With DFT (r2SCAN), we obtain for Sr2GeO4 in Ama2 an average Bader volume of Sr of 17.5 Å^3, an average Bader volume of Ge of 8.0 Å^3 and an average Bader volume of O of 16.4 Å^3.

With DFT (r2SCAN), we obtain for Sr2Au6GaSi in R-3m a CIELAB lightness L* of 82, a CIELAB a* of 0.00, a b* value of 8 and a chroma (C*ab) of 8.